Computed values

## Lu–Pt pair (neutral atoms, isolated), lowest electronic state found, spin-unrestricted
scalar-relativistic r2SCAN results
expectation value of the total spin-squared operator S² at r = 0.45 Å: 0.75
expectation value of the total spin-squared operator S² at r = 0.5 Å: 0.75
expectation value of the total spin-squared operator S² at r = 0.6 Å: 1.76
expectation value of the total spin-squared operator S² at r = 0.7 Å: 3.75
expectation value of the total spin-squared operator S² at r = 0.8 Å: 3.75
expectation value of the total spin-squared operator S² at r = 0.9 Å: 3.75

## an isolated pair of neutral Li and N atoms, lowest electronic state found, spin-unrestricted
scalar-relativistic r2SCAN results
expectation value of the total spin-squared operator S² at r = 0.05 Å: 0.00
expectation value of the total spin-squared operator S² at r = 0.07 Å: 0.00
expectation value of the total spin-squared operator S² at r = 0.1 Å: 0.00
expectation value of the total spin-squared operator S² at r = 0.125 Å: 0.00
expectation value of the total spin-squared operator S² at r = 0.15 Å: 0.00
expectation value of the total spin-squared operator S² at r = 0.2 Å: 0.00

## Ru–Pb pair (neutral atoms, isolated), lowest electronic state found, spin-unrestricted
scalar-relativistic r2SCAN results
expectation value of the total spin-squared operator S² at r = 0.4 Å: 0.00
expectation value of the total spin-squared operator S² at r = 0.45 Å: 2.01
expectation value of the total spin-squared operator S² at r = 0.5 Å: 1.00
expectation value of the total spin-squared operator S² at r = 0.6 Å: 0.00
expectation value of the total spin-squared operator S² at r = 0.7 Å: 0.00
expectation value of the total spin-squared operator S² at r = 0.8 Å: 0.00

## N–Cs pair (neutral atoms, isolated), lowest electronic state found, spin-unrestricted
scalar-relativistic r2SCAN results
expectation value of the total spin-squared operator S² at r = 0.5 Å: 0.00
expectation value of the total spin-squared operator S² at r = 0.6 Å: 0.56
expectation value of the total spin-squared operator S² at r = 0.7 Å: 0.00
expectation value of the total spin-squared operator S² at r = 0.8 Å: 0.00
expectation value of the total spin-squared operator S² at r = 0.9 Å: 0.00
expectation value of the total spin-squared operator S² at r = 1 Å: 0.00

## an isolated pair of neutral K and Tc atoms, lowest electronic state found, spin-unrestricted
scalar-relativistic r2SCAN results
expectation value of the total spin-squared operator S² at r = 2 Å: 6.04
expectation value of the total spin-squared operator S² at r = 2.2 Å: 6.09
expectation value of the total spin-squared operator S² at r = 2.4 Å: 6.14
expectation value of the total spin-squared operator S² at r = 2.6 Å: 6.15

## B–Co pair (neutral atoms, isolated), lowest electronic state found, spin-unrestricted
scalar-relativistic r2SCAN results
expectation value of the total spin-squared operator S² at r = 0.8 Å: 0.00
expectation value of the total spin-squared operator S² at r = 0.9 Å: 0.00
expectation value of the total spin-squared operator S² at r = 1 Å: 0.00
expectation value of the total spin-squared operator S² at r = 1.1 Å: 0.00
expectation value of the total spin-squared operator S² at r = 1.2 Å: 0.00
expectation value of the total spin-squared operator S² at r = 1.3 Å: 2.03

## S–Sn pair (neutral atoms, isolated), lowest electronic state found, spin-unrestricted
scalar-relativistic r2SCAN results
expectation value of the total spin-squared operator S² at r = 1.2 Å: 0.00
expectation value of the total spin-squared operator S² at r = 1.3 Å: 0.00
expectation value of the total spin-squared operator S² at r = 1.4 Å: 0.00
expectation value of the total spin-squared operator S² at r = 1.5 Å: 0.00
expectation value of the total spin-squared operator S² at r = 1.6 Å: 0.00
expectation value of the total spin-squared operator S² at r = 1.8 Å: 0.00

## an isolated pair of neutral Si and Sr atoms, lowest electronic state found, spin-unrestricted
scalar-relativistic r2SCAN results
expectation value of the total spin-squared operator S² at r = 1.1 Å: 0.00
expectation value of the total spin-squared operator S² at r = 1.2 Å: 0.00
expectation value of the total spin-squared operator S² at r = 1.3 Å: 0.00
expectation value of the total spin-squared operator S² at r = 1.4 Å: 0.00
expectation value of the total spin-squared operator S² at r = 1.5 Å: 0.00
expectation value of the total spin-squared operator S² at r = 1.6 Å: 0.00

## an isolated pair of neutral Al atoms, lowest electronic state found, spin-unrestricted
scalar-relativistic r2SCAN results
expectation value of the total spin-squared operator S² at r = 0.35 Å: 0.36
expectation value of the total spin-squared operator S² at r = 0.4 Å: 0.60
expectation value of the total spin-squared operator S² at r = 0.45 Å: 0.62
expectation value of the total spin-squared operator S² at r = 0.5 Å: 0.00
expectation value of the total spin-squared operator S² at r = 0.6 Å: 0.00
expectation value of the total spin-squared operator S² at r = 0.7 Å: 2.02

## Ar–Cs pair (neutral atoms, isolated), lowest electronic state found, spin-unrestricted
scalar-relativistic r2SCAN results
expectation value of the total spin-squared operator S² at r = 0.25 Å: 0.79
expectation value of the total spin-squared operator S² at r = 0.3 Å: 4.02
expectation value of the total spin-squared operator S² at r = 0.35 Å: 0.75
expectation value of the total spin-squared operator S² at r = 0.4 Å: 0.75
expectation value of the total spin-squared operator S² at r = 0.45 Å: 0.76
expectation value of the total spin-squared operator S² at r = 0.5 Å: 0.76

## Ca–Ag pair (neutral atoms, isolated), lowest electronic state found, spin-unrestricted
scalar-relativistic r2SCAN results
expectation value of the total spin-squared operator S² at r = 1.2 Å: 0.76
expectation value of the total spin-squared operator S² at r = 1.3 Å: 0.76
expectation value of the total spin-squared operator S² at r = 1.4 Å: 0.76
expectation value of the total spin-squared operator S² at r = 1.5 Å: 0.76
expectation value of the total spin-squared operator S² at r = 1.6 Å: 0.75
expectation value of the total spin-squared operator S² at r = 1.8 Å: 0.76

## Kr–Bi pair (neutral atoms, isolated), lowest electronic state found, spin-unrestricted
scalar-relativistic r2SCAN results
expectation value of the total spin-squared operator S² at r = 0.35 Å: 3.76
expectation value of the total spin-squared operator S² at r = 0.4 Å: 0.78
expectation value of the total spin-squared operator S² at r = 0.45 Å: 8.76
expectation value of the total spin-squared operator S² at r = 0.5 Å: 8.76
expectation value of the total spin-squared operator S² at r = 0.6 Å: 8.76
expectation value of the total spin-squared operator S² at r = 0.7 Å: 0.78

## C–Rb pair (neutral atoms, isolated), lowest electronic state found, spin-unrestricted
scalar-relativistic r2SCAN results
expectation value of the total spin-squared operator S² at r = 0.125 Å: 0.75
expectation value of the total spin-squared operator S² at r = 0.15 Å: 0.75
expectation value of the total spin-squared operator S² at r = 0.2 Å: 0.75
expectation value of the total spin-squared operator S² at r = 0.25 Å: 0.75
expectation value of the total spin-squared operator S² at r = 0.3 Å: 0.75
expectation value of the total spin-squared operator S² at r = 0.35 Å: 0.75

## an isolated pair of neutral Nb and In atoms, lowest electronic state found, spin-unrestricted
scalar-relativistic r2SCAN results
expectation value of the total spin-squared operator S² at r = 1.4 Å: 2.10
expectation value of the total spin-squared operator S² at r = 1.5 Å: 2.10
expectation value of the total spin-squared operator S² at r = 1.6 Å: 6.06
expectation value of the total spin-squared operator S² at r = 1.8 Å: 2.05
expectation value of the total spin-squared operator S² at r = 2 Å: 12.01
expectation value of the total spin-squared operator S² at r = 2.2 Å: 12.01

## an isolated pair of neutral Al and Sr atoms, lowest electronic state found, spin-unrestricted
scalar-relativistic r2SCAN results
expectation value of the total spin-squared operator S² at r = 1.1 Å: 3.81
expectation value of the total spin-squared operator S² at r = 1.2 Å: 0.80
expectation value of the total spin-squared operator S² at r = 1.3 Å: 0.78
expectation value of the total spin-squared operator S² at r = 1.4 Å: 0.78
expectation value of the total spin-squared operator S² at r = 1.5 Å: 0.78
expectation value of the total spin-squared operator S² at r = 1.6 Å: 0.78

## As–Pd pair (neutral atoms, isolated), lowest electronic state found, spin-unrestricted
scalar-relativistic r2SCAN results
expectation value of the total spin-squared operator S² at r = 0.7 Å: 0.76
expectation value of the total spin-squared operator S² at r = 0.8 Å: 0.76
expectation value of the total spin-squared operator S² at r = 0.9 Å: 0.75
expectation value of the total spin-squared operator S² at r = 1 Å: 3.76
expectation value of the total spin-squared operator S² at r = 1.1 Å: 3.76
expectation value of the total spin-squared operator S² at r = 1.2 Å: 3.76

## Cl–Zr pair (neutral atoms, isolated), lowest electronic state found, spin-unrestricted
scalar-relativistic r2SCAN results
expectation value of the total spin-squared operator S² at r = 2 Å: 3.76

## Al–Rh pair (neutral atoms, isolated), lowest electronic state found, spin-unrestricted
scalar-relativistic r2SCAN results
expectation value of the total spin-squared operator S² at r = 0.2 Å: 2.04
expectation value of the total spin-squared operator S² at r = 0.25 Å: 2.03
expectation value of the total spin-squared operator S² at r = 0.3 Å: 2.02
expectation value of the total spin-squared operator S² at r = 0.35 Å: 2.03
expectation value of the total spin-squared operator S² at r = 0.4 Å: 2.01
expectation value of the total spin-squared operator S² at r = 0.45 Å: 2.01

## He–Ag pair (neutral atoms, isolated), lowest electronic state found, spin-unrestricted
scalar-relativistic r2SCAN results
expectation value of the total spin-squared operator S² at r = 0.07 Å: 0.76
expectation value of the total spin-squared operator S² at r = 0.1 Å: 0.76
expectation value of the total spin-squared operator S² at r = 0.125 Å: 0.76
expectation value of the total spin-squared operator S² at r = 0.15 Å: 0.76
expectation value of the total spin-squared operator S² at r = 0.2 Å: 0.76
expectation value of the total spin-squared operator S² at r = 0.25 Å: 0.76

## K–Mo pair (neutral atoms, isolated), lowest electronic state found, spin-unrestricted
scalar-relativistic r2SCAN results
expectation value of the total spin-squared operator S² at r = 0.6 Å: 0.76
expectation value of the total spin-squared operator S² at r = 0.7 Å: 0.76
expectation value of the total spin-squared operator S² at r = 0.8 Å: 0.76
expectation value of the total spin-squared operator S² at r = 0.9 Å: 0.75
expectation value of the total spin-squared operator S² at r = 1 Å: 3.76
expectation value of the total spin-squared operator S² at r = 1.1 Å: 3.76

## Co–Nb pair (neutral atoms, isolated), lowest electronic state found, spin-unrestricted
scalar-relativistic r2SCAN results
expectation value of the total spin-squared operator S² at r = 0.25 Å: 0.00
expectation value of the total spin-squared operator S² at r = 0.3 Å: 0.00
expectation value of the total spin-squared operator S² at r = 0.35 Å: 0.00
expectation value of the total spin-squared operator S² at r = 0.4 Å: 0.00
expectation value of the total spin-squared operator S² at r = 0.45 Å: 0.00
expectation value of the total spin-squared operator S² at r = 0.5 Å: 0.00

## F–Sc pair (neutral atoms, isolated), lowest electronic state found, spin-unrestricted
scalar-relativistic r2SCAN results
expectation value of the total spin-squared operator S² at r = 1.5 Å: 0.00

## He–Ga pair (neutral atoms, isolated), lowest electronic state found, spin-unrestricted
scalar-relativistic r2SCAN results
expectation value of the total spin-squared operator S² at r = 2.2 Å: 0.76
expectation value of the total spin-squared operator S² at r = 2.4 Å: 0.76
expectation value of the total spin-squared operator S² at r = 2.6 Å: 0.76
expectation value of the total spin-squared operator S² at r = 2.8 Å: 0.76

## As–Ta pair (neutral atoms, isolated), lowest electronic state found, spin-unrestricted
scalar-relativistic r2SCAN results
expectation value of the total spin-squared operator S² at r = 1.4 Å: 6.02
expectation value of the total spin-squared operator S² at r = 1.5 Å: 6.02
expectation value of the total spin-squared operator S² at r = 1.6 Å: 0.88
expectation value of the total spin-squared operator S² at r = 1.8 Å: 0.85
expectation value of the total spin-squared operator S² at r = 2 Å: 0.87
expectation value of the total spin-squared operator S² at r = 2.2 Å: 2.07

## an isolated pair of neutral In and Re atoms, lowest electronic state found, spin-unrestricted
scalar-relativistic r2SCAN results
expectation value of the total spin-squared operator S² at r = 1.5 Å: 2.04
expectation value of the total spin-squared operator S² at r = 1.6 Å: 2.53
expectation value of the total spin-squared operator S² at r = 1.8 Å: 6.11
expectation value of the total spin-squared operator S² at r = 2 Å: 6.16
expectation value of the total spin-squared operator S² at r = 2.2 Å: 6.26
expectation value of the total spin-squared operator S² at r = 2.4 Å: 6.11

## F–Kr pair (neutral atoms, isolated), lowest electronic state found, spin-unrestricted
scalar-relativistic r2SCAN results
expectation value of the total spin-squared operator S² at r = 0.15 Å: 3.75
expectation value of the total spin-squared operator S² at r = 0.2 Å: 3.75
expectation value of the total spin-squared operator S² at r = 0.25 Å: 0.75
expectation value of the total spin-squared operator S² at r = 0.3 Å: 0.75
expectation value of the total spin-squared operator S² at r = 0.35 Å: 0.76
expectation value of the total spin-squared operator S² at r = 0.4 Å: 0.76

## O–Kr pair (neutral atoms, isolated), lowest electronic state found, spin-unrestricted
scalar-relativistic r2SCAN results
expectation value of the total spin-squared operator S² at r = 0.15 Å: 2.00
expectation value of the total spin-squared operator S² at r = 0.2 Å: 2.00
expectation value of the total spin-squared operator S² at r = 0.25 Å: 0.81
expectation value of the total spin-squared operator S² at r = 0.3 Å: 0.00
expectation value of the total spin-squared operator S² at r = 0.35 Å: 0.00
expectation value of the total spin-squared operator S² at r = 0.4 Å: 0.55

## H–Cr pair (neutral atoms, isolated), lowest electronic state found, spin-unrestricted
scalar-relativistic r2SCAN results
expectation value of the total spin-squared operator S² at r = 1.2 Å: 8.78
expectation value of the total spin-squared operator S² at r = 1.3 Å: 8.78

## an isolated pair of neutral Co and Hg atoms, lowest electronic state found, spin-unrestricted
scalar-relativistic r2SCAN results
expectation value of the total spin-squared operator S² at r = 0.8 Å: 0.77
expectation value of the total spin-squared operator S² at r = 0.9 Å: 0.82
expectation value of the total spin-squared operator S² at r = 1 Å: 1.59
expectation value of the total spin-squared operator S² at r = 1.1 Å: 2.07
expectation value of the total spin-squared operator S² at r = 1.2 Å: 3.82
expectation value of the total spin-squared operator S² at r = 1.3 Å: 0.77

## H–Ge pair (neutral atoms, isolated), lowest electronic state found, spin-unrestricted
scalar-relativistic r2SCAN results
expectation value of the total spin-squared operator S² at r = 1.2 Å: 0.76
expectation value of the total spin-squared operator S² at r = 1.3 Å: 0.76

## B–Ar pair (neutral atoms, isolated), lowest electronic state found, spin-unrestricted
scalar-relativistic r2SCAN results
expectation value of the total spin-squared operator S² at r = 0.07 Å: 8.75
expectation value of the total spin-squared operator S² at r = 0.1 Å: 3.76
expectation value of the total spin-squared operator S² at r = 0.125 Å: 3.75
expectation value of the total spin-squared operator S² at r = 0.15 Å: 3.75
expectation value of the total spin-squared operator S² at r = 0.2 Å: 3.75
expectation value of the total spin-squared operator S² at r = 0.25 Å: 3.75

## Na–Ga pair (neutral atoms, isolated), lowest electronic state found, spin-unrestricted
scalar-relativistic r2SCAN results
expectation value of the total spin-squared operator S² at r = 0.15 Å: 0.00
expectation value of the total spin-squared operator S² at r = 0.2 Å: 0.00
expectation value of the total spin-squared operator S² at r = 0.25 Å: 2.01
expectation value of the total spin-squared operator S² at r = 0.3 Å: 2.01
expectation value of the total spin-squared operator S² at r = 0.35 Å: 2.01
expectation value of the total spin-squared operator S² at r = 0.4 Å: 2.00